First-principles data

With r2SCAN+SOC, we obtain for FeYB in #129 a D(E) averaged from about 0.2 eV below to about 0.2 eV above E$_F$ of 0.706 states/eV per atom, a maximum local spin moment of 1.236 Bohr magnetons and a maximum absolute site-resolved orbital moment m$_{orb}$ of 0.025 Bohr magnetons. With r2SCAN meta-GGA, we obtain for Nb2Se3 in P21/m (+1.2% biaxial strain in the (100) plane) a D(E) averaged from about 0.2 eV below to about 0.2 eV above E$_F$ of 0.475 states/eV per atom, an E$_{strain}$ of 2.692 meV/atom and a mean in-plane stress σ$_∥$ (positive = tensile) of 1.714 GPa. With rSCAN, we obtain for dihafnium nitride in #141 (lattice parameters set to Ti$_2$N values) a D(E) averaged from about 0.2 eV below to about 0.2 eV above E$_F$ of 0.353 states/eV per atom. With HISS, we obtain for La5Sn4 in C2/m a D(E) averaged from about 0.2 eV below to about 0.2 eV above E$_F$ of 0.507 states/eV per atom.